Simulation summary

## rhombohedral MgZnGe2O6 [R3], neutral V_Mg defect, simulation box of 40 atoms
GGA-PBEsol results
calculated largest energy gap near the Fermi level: 2.954 eV
calculated ε(lowest unoccupied) − ε(highest occupied): 0.000 eV

## cubic MgSc3Ag4 [Im-3m]
GGA-PBE results
remark: doubtful: the average over energy may be far from the value at the Fermi level itself, and can even change the other way
DOS within ~0.4 eV of EF: 0.870 states/eV per atom

## monoclinic GeSi7 [C2/m], neutral Ge_Si defect (site 1 of 7), 32-atom cell, Ge-rich growth conditions
optB88-vdW results
remark: doubtful: it includes the strain energy of another functional's geometry
formation energy: 0.14 eV

## rhombohedral MgGaAl14 [R-3m]
LDA results
DOS within ~0.4 eV of EF: 0.369 states/eV per atom
highest Γ-point phonon frequency of the simulation cell: 267.6 cm^-1

## monoclinic In2GaAs3 [Cc]
PBEsol+D3(BJ) results
remark: doubtful: it includes the strain energy of another functional's geometry
formation energy: -0.18 eV per atom

## monoclinic Ge2SSe3 [C2], P_Se defect (site 1 of 2), 1-in-18 doping, with +2% equibiaxial strain parallel to (100), a {001} plane of the underlying tetragonal lattice
PET-OMat-S (machine-learned potential) results
substitution energy E_sub: 1.42 eV

## rhombohedral Cd4HgS5 [R3m]
LDA results
remark: doubtful: the gap is so narrow that the bands may be inverted
CBM effective mass: 0.04 mₑ

## hexagonal PbBr2 [P63mc], freestanding sheet, 4-layer slab
rev-vdW-DF2 results
average nearest-neighbour interatomic distance: 3.058 Å
thickness excluding van der Waals radii: 22.35 Å
mean spacing of neighbouring layers: 6.319 Å